[r²SCAN] HgCd3Zn4Te8 (space group R3m), +1.2% shear strain between [0001] and [1-100]: reciprocal of the direction-averaged inverse hole effective mass = 0.191 m₀, elastic strain energy = 0.241 meV per atom, stress in shear = 0.198 GPa
[rMS-RPBEl] Mg4STe3 (space group No. 160): reciprocal of the direction-averaged inverse hole effective mass = 0.534 m₀
[r²SCAN] LaLu2NbO7 (space group No. 63): reciprocal of the direction-averaged inverse hole effective mass = 1.776 m₀
[TASK] Ag2SiTe3 (space group No. 9): reciprocal of the direction-averaged inverse hole effective mass = 0.305 m₀
[LDA] K3AuS2 (space group No. 155): reciprocal of the direction-averaged inverse hole effective mass = 2.052 m₀
[GLLB-SC] Zn3SeTe2 (space group No. 21), (001)-plane biaxial strain: +1.5%: reciprocal of the direction-averaged inverse hole effective mass = 0.230 m₀
[r²SCAN] Rb3SbF6 (space group No. 146) (remark: doubtful): reciprocal of the direction-averaged inverse hole effective mass = 7.010 m₀
[HSE06] Mg2SeS (space group P-4m2), -1% uniaxial strain along [100] (remark: doubtful): reciprocal of the direction-averaged inverse hole effective mass = 0.645 m₀
[GGA-PBEsol] SiP2O7 (space group No. 176), (0001) biaxial strain, ε_∥ = +2%, ε_⊥ = 0 (remark: doubtful): reciprocal of the direction-averaged inverse hole effective mass = 1.816 m₀
[r²SCAN] C8H8I4 (space group No. 14), uniaxial strain ε = +1% along [010]: reciprocal of the direction-averaged inverse hole effective mass = 1.287 m₀
[WC] chalcopyrite MgGeAs2, external pressure of 2 GPa: reciprocal of the direction-averaged inverse hole effective mass = 0.136 m₀
[r²SCAN+D3(BJ)] C4H16Cl6N2Pt (space group No. 71), uniaxial strain ε = -2.4% along [100] (remark: doubtful): reciprocal of the direction-averaged inverse hole effective mass = 4.832 m₀
[rVV10] Mo3Se2S2Te2 (space group Cm), at 4.5 GPa: reciprocal of the direction-averaged inverse hole effective mass = 0.847 m₀
[r²SCAN] Li2CrBr4 (space group No. 12), (010) biaxial strain, ε_∥ = +1.6%, ε_⊥ = 0 (remark: doubtful): reciprocal of the direction-averaged inverse hole effective mass = 3.639 m₀
[optB88-vdW] C5H3BrN2O2 (space group No. 1), external pressure of 4 GPa: reciprocal of the direction-averaged inverse hole effective mass = 1.505 m₀
[vdW-DF] Cs3NbO4 (space group No. 44), (001)-plane biaxial strain: +1.5% (remark: doubtful): reciprocal of the direction-averaged inverse hole effective mass = 6.438 m₀